Calculated properties

Formula	System	Functional	Remark	Result
Ru(CH3CH(CH2)CH3)F4* → RuF4* + CH3CH(CH2)CH3* on the Al-terminated RuAl(100) surface	-	r²SCAN+rVV10//rev-vdW-DF2	the same calculation in rev-vdW-DF2 missed its lab check; only an estimate, as no saddle converged	intrinsic activation energy of the surface step, from the adsorbed reactant 1.60 eV
β-Si3N4(0001) with 6.0 NH2 and 6.0 NH per nm²	etch step (*N)2(*NH)SiF + H2O(g) + H2O(g) → (*N)2SiF(OH)···*NH2 + H2O(g) (H2O adding across the Si-N back bond (to *NH), with a second H2O as the proton's relay), 1.50 nm² cell	r²SCAN+rVV10	-	length of the newly formed Si-O bond in the product 1.73 Å; length of the newly formed N-H bond in the product 1.02 Å
low-density amorphous structure of InGaZnO4 at 4.75 grams per cubic centimetre	Ga atom (neighbours O at 1.82, 1.84 and 1.89 Å; H at 1.64 Å; nearest metal In at 3.16 Å; 1.64 Å from the defect) at an O vacancy holding two H (charge 0; as two H on metals; the missing O was bonded to 2 In and 1 Ga; nearest metals Ga at 1.7 Å, In at 2.0 Å, In at 2.4 Å, Ga at 3.3 Å and Zn at 3.8 Å)	HSE06 on r²SCAN geometries	such values missed their lab check; a learned potential made the glass	C_Q(⁷¹Ga) 19.0 MHz; η_Q 0.56
gaseous BaF	name: barium monofluoride	ωB97M-V//ωB97X-D3(BJ)	-	cation relaxation energy (E_relaxed − E_neutral geometry) -0.04 eV; anion relaxation energy (E_relaxed − E_neutral geometry) -0.02 eV
loss of one Cl atom from adsorbed HfCl4 to the Hf/N-terminated HfN(100) surface, leaving HfCl3* and Cl*	-	optB88-vdW//rev-vdW-DF2	this method puts whole depositions too far uphill; the program warned about an electronic state	Δ_rE for separately adsorbed species 0.76 eV
hydrogenated amorphous silicon carbonitride (SiCN:H) with 39% H (modelled as Si36N22C28H54)	reaction Si-H + NH3 → Si-NH2 + H2 of one molecule with one Si-H bond, at one 1.49 Å bond picked as typical, with the attacked Si bonded to 1 H and 3 C, and the leaving H to 1 Si, with the molecule beside it, before it reacts	r²SCAN+rVV10	the glass is a bond-switching model	Si–H distance for the scissile bond (attacked to departing atom) 1.50 Å; Si–N_mol distance at the attacked Si 3.87 Å; interatomic distance between the reacting molecule's N and the migrating H 1.02 Å; leaving-H to transferred-H distance 3.31 Å
single Co atom adsorbed on TiN(111) with a complete O overlayer at the bulk-continuation N sites	-	transition-state theory on rev-vdW-DF2 with r²SCAN+rVV10's prefactor	the same calculation in r2SCAN+rVV10 missed its lab check on barriers; an idealized termination	jump rate per path along the easiest diffusion direction at 25 °C 130000 s⁻¹; jump rate per path along the easiest diffusion direction at 100 °C 4e+06 s⁻¹; jump rate per path along the easiest diffusion direction at 250 °C 2e+08 s⁻¹; jump rate per path along the easiest diffusion direction at 400 °C 1.8e+09 s⁻¹
an O vacancy in amorphous In-Ga-Zn oxide (In:Ga:Zn = 3:1:2)	mean over sites, Fermi level at the conduction band minimum, against ½O2	DD-PBE0	a learned potential made the glass; not checked against measurements	defect formation energy E^f[X^q] for q = +2 3.30 eV
gas-phase dissociative electron attachment e⁻ + RuEt(CO) → Ru(CO) + C2H5⁻	-	B2GP-PLYP-D3(BJ)//ωB97X-D3(BJ)	not checked against measurements	reaction threshold energy from thermochemistry at 0 K 2.85 eV
gaseous CrF5⁻	triplet, anion of: chromium pentafluoride	ωB97X-D3(BJ)	-	shortest centre–ligand Cr–F bond distance 1.734 Å; longest Cr–F distance from the central atom to a ligand 1.833 Å; minimum F-Cr-F angle 90 °; ∠(F–Cr–F)_max 180 °
H-terminated Si(110) except at the reaction site	reaction SiH2Cl2(g) → SiH2Cl* + Cl* (dissociative adsorption) at two bonded surface atoms (bare Ge and bare Ge), 1.25 nm² cell	transition-state theory on HSE06-D3(BJ)//r²SCAN+rVV10 with a ωB97M-V cluster correction	r2SCAN+rVV10 missed its lab check on barriers	log10(k/s⁻¹) from the adsorbed state at 800 °C 9.4; log10(k/s⁻¹) from the adsorbed state at 1000 °C 9.8
the reactant complex of the gas-phase ligand exchange IrF6 + Zn(C2H5)2 → Ir(C2H5)F5 + Zn(C2H5)F	quartet	PBE0-D3(BJ)//ωB97X-D3(BJ)	not checked against measurements; strong spin-orbit coupling is left out	enthalpy at 298 K with respect to the infinitely separated reactants -208.7 kJ mol⁻¹